Calculated properties

compound & system & method & remark & result \\
\hline
peroxide defect formed by hole self-trapping (charge state +2) in amorphous In-Ga-Zn-O (In:Ga:Zn = 4:1:1) & mean over sites at the top of the valence band, Fermi level at the conduction band minimum, against the perfect film & r2SCAN & a learned potential made the glass; not checked against measurements, and a related check on crystals missed & formation energy (charge +2) 2.22 eV \\
adsorbed BCl on Mo(111) & - & RPBE//rev-vdW-DF2 & the same calculation in rev-vdW-DF2 missed its lab check; some starts fell apart, so it may be short-lived & formation energy (against BH3(g), HCl(g) and H2(g)) -1.99 eV \\
Cl_O defect in a-In-Zn-O (In/Zn = 1/2) & mean over sites, Fermi level at the conduction band minimum, against ½Cl2 and ½O2 & HSE06 (relaxed in HSE06) & a learned potential made the glass; not checked against measurements; some of its traps are shallow in r2SCAN, and may ionise in a larger cell & formation energy (charge -1) 2.82 eV \\
CoO(tmeda) adsorbed on Co(0001) & tmeda: tetramethylethylenediamine & optB88-vdW//rev-vdW-DF2 & the same calculation in rev-vdW-DF2 missed its lab check & formation energy (against Co(s), CH4(g), NH3(g), H2O(g) and H2(g)) 3.96 eV \\
CH2CH adsorbate on Al3Ti(110), Al-terminated & - & RPBE//rev-vdW-DF2 & the same calculation in rev-vdW-DF2 missed its lab check & formation energy (against CH4(g) and H2(g)) 2.92 eV \\
adsorbed Rh(PF3)4 on Rh(111) & - & r2SCAN+rVV10//rev-vdW-DF2 & the same calculation in rev-vdW-DF2 missed its lab check; some starts fell apart, so it may be short-lived; the slab's lower magnetic state isn't used & formation energy (against Rh(s), HF(g), PH3(g) and H2(g)) -11.23 eV \\
SiBrN(CH3)2 adsorbed on Si-terminated ZrSi2(021) (axes c < a < b) & - & RPBE//rev-vdW-DF2 & the same calculation in rev-vdW-DF2 missed its lab check & formation energy (against CH4(g), NH3(g), SiH4(g), HBr(g) and H2(g)) 0.98 eV \\
SiHI2 adsorbed on the Si-terminated (112) surface of tetragonal MoSi2 & - & r2SCAN+rVV10//rev-vdW-DF2 & the same calculation in rev-vdW-DF2 missed its lab check; some starts fell apart, so it may be short-lived & formation energy (against HI(g), SiH4(g) and H2(g)) -2.79 eV \\
oxygen vacancy (V_O) in amorphous indium gallium oxide with In:Ga = 2:1 & mean over sites, Fermi level at the conduction band minimum, against ½O2 & HISS & a learned potential made the glass; not checked against measurements & formation energy (charge +2) 3.53 eV \\
HfHN on the Hf/N-terminated (100) surface of HfN & - & optB88-vdW//rev-vdW-DF2 & the same calculation in rev-vdW-DF2 missed its lab check; the program warned about an electronic state & formation energy (against Hf(s), NH3(g) and H2(g)) -0.73 eV \\
incoming H atom adsorbed on Ir(111) with 1.9 CH2CHCH2 per nm² already on the surface & 1.03 nm² cell & r2SCAN+rVV10//rev-vdW-DF2 & the same calculation in rev-vdW-DF2 missed its lab check on clean surfaces & formation energy (against H2(g)) -0.55 eV; change in adsorption energy from the clean surface (positive if weaker) 0.07 eV \\
CCCC adsorbed on Si-terminated MnP-type RhSi(011) (axes b < a < c) & - & r2SCAN+rVV10//rev-vdW-DF2 & the same calculation in rev-vdW-DF2 missed its lab check & formation energy (against CH4(g) and H2(g)) 8.93 eV \\
CH2C on the Ru/Si-terminated CsCl-type RuSi(110) surface & - & RPBE//rev-vdW-DF2 & the same calculation in rev-vdW-DF2 missed its lab check & formation energy (against CH4(g) and H2(g)) 2.97 eV \\
adsorbed Al(CH2CHCH2)(N(CH3)2) on RhAl(110) with Al/Rh termination & - & optB88-vdW//rev-vdW-DF2 & the same calculation in rev-vdW-DF2 missed its lab check & formation energy (against Al(s), CH4(g), NH3(g) and H2(g)) 2.08 eV \\
N_O defect in a-In-Ga-O (In/Ga = 1/2) & at an O site originally bonded to Ga at 1.90 Å, Ga at 1.90 Å, Ga at 1.97 Å, In at 2.54 Å, Fermi level at the conduction band minimum, against ½N2 and ½O2 & HSE06 & a learned potential made the glass; not checked against measurements, and a related check on crystals missed; a single hole may be bound too weakly; one site in one model & formation energy (charge 0) 4.82 eV \\
one added water molecule (whole or as two hydroxyls) in amorphous In-Ga oxide (In:Ga = 3:1) & mean over sites beside voids, Fermi level at the conduction band minimum, against water vapour & HSE06 & a learned potential made the glass; not checked against measurements, and a related check on crystals missed; without dispersion & formation energy (charge 0, as two hydroxyls) -0.83 eV; formation energy (charge 0, as a whole molecule) -0.19 eV \\